r2SCAN gives LiNb2O4 (Pnnm) a magnetisation of 0.032 T and a spin polarisation at Fermi level of -45 %.
HSE06 predicts that Cs3BaMn2Br9 (#164) has a computed least direct gap of 4.91 eV.
r2SCAN+rVV10 gives TlAgGeBr4 (#11) a mean Bader charge (Tl) of 0.72 e, a mean Bader charge (Ag) of 0.47 e, a mean Bader charge (Ge) of 0.97 e and a mean Bader charge (Br) of -0.54 e.
r2SCAN gives YCuSi2 (P21/m) a reflectance (450 nm) of 53 %, a reflectance (550 nm) of 57 %, a reflectance (633 nm) of 57 % and a reflectance (650 nm) of 57 %.
r2SCAN predicts that MoB (I41/amd) has a states at the Fermi level of 0.31 per eV per atom.
r2SCAN shifted to the HSE06 gap predicts that SrEu(CN2)Br2 (#8) has an onset of direct absorption at 1 per μm of 3.42 eV, a computed onset above band gap of 0.24 eV, an onset of direct absorption at 10 per μm of 3.52 eV, a direct absorption at 589 nm of 0.00 per μm and an efficiency of an ideal solar cell 0.5 μm thick by direct absorption of 1.6 %.
r2SCAN predicts that NaUP3O11 (#14) has a mean Bader charge (Na) of 0.91 e, a mean Bader charge (U) of 3.16 e, a mean Bader charge (P) of 3.88 e and a mean Bader charge (O) of -1.43 e.
r2SCAN gives CaMgGa4 (#71) a field gradient Vzz (Ca) of -1.49 ×10²¹ V/m², a field gradient's asymmetry (Ca) of 1, a quadrupole coupling size (Ca) of 1.47 MHz, a highest NQR line (Ca) of 0.281 MHz, a field gradient Vzz (Mg) of -1.05 ×10²¹ V/m² and a field gradient's asymmetry (Mg) of 0.91.
r2SCAN predicts that BaNi2As4 (#139) has a mean Bader charge (Ba) of 1.42 e, a mean Bader charge (Ni) of -0.02 e and a mean Bader charge (As) of -0.34 e.
HSE06 predicts that Gd2SiO5 (P21/c) has a computed band gap of 6.50 eV. Experiment gives it a band gap of 5.95 eV (monoclinic, single crystal).
r2SCAN with spin–orbit coupling predicts that CdAl4As4S (R3m) has a valence spin splitting of 0.00 meV and a conduction spin splitting of 0.00 meV.
r2SCAN gives TmNiAl (#189) a reflectance (450 nm) of 53 %, a reflectance (550 nm) of 54 %, a reflectance (633 nm) of 49 % and a reflectance (650 nm) of 48 %.
r2SCAN with spin–orbit coupling predicts that RbHSO4 (#7) has a r2SCAN gap with the coupling of 6.22 eV.
r2SCAN+rVV10 predicts that C15H17NO (P21) has an electron density of states mass of 4.1 m_e, an effective density of conduction states at 300 K of 2.1e+20 per cm³, a distance to the next conduction band of 0.12 eV, a hole mass of 5.7 m_e, a hole density of states mass of 4.5 m_e and an effective density of valence states at 300 K of 2.4e+20 per cm³.
r2SCAN+rVV10 gives La8Bi3Te4Se (R-3m) a computed band gap of 0.00 eV.
r2SCAN+rVV10 predicts that C5H3Ag2N2O5V (#2) has an electron mass (along a) of 3.2 m_e.
r2SCAN predicts that Y4Rh3Au (#123) has a shear modulus of 35.2 GPa, a Young's modulus of 95.3 GPa, a Poisson ratio of 0.35, a density of 8.62 g/cm³, a hydrostatic bulk modulus of 109 GPa and a universal anisotropy index of 0.08.
r2SCAN shifted to the HSE06 gap predicts that Ba9Ta2(N3)N9 (#2) has a refractive index at long wavelengths of 2.38, an electronic permittivity of 5.65, a refractive index at 589 nm of 2.63, a birefringence at long wavelengths of 0.126, a birefringence at 589 nm of 0.224 and an onset of direct absorption at 1 per μm of 2.32 eV.
r2SCAN gives huntite-type GdAl3(BO3)4 an other spins edge below the valence band top of 0.01 eV and an other spins edge above the conduction band bottom of 1.46 eV.
r2SCAN gives Hf4GeC2Bi (#187) a states at Fermi level with spin-orbit coupling of 0.42 per eV per atom.
HSE06 gives USbS (#129) a computed band gap of 0.00 eV.
r2SCAN predicts that CsGa7 (#166) has a shear modulus of 25.5 GPa, a Young's modulus of 64.0 GPa, a Poisson ratio of 0.26, a density of 5.60 g/cm³, a hydrostatic bulk modulus of 43.9 GPa and a universal anisotropy index of 0.64.
r2SCAN gives HfNbSn (#107) a nearest neighbours (Nb–Sn) of 2.97 Å and a nearest neighbours (Hf–Nb) of 2.99 Å.
r2SCAN gives Ni4PtZn5 (#123) an absorption of a small sphere in water (400 to 700 nm) of 24 μm²/μm³ and an absorption of a small sphere in water (700 to 1350 nm) of 5.1 μm²/μm³.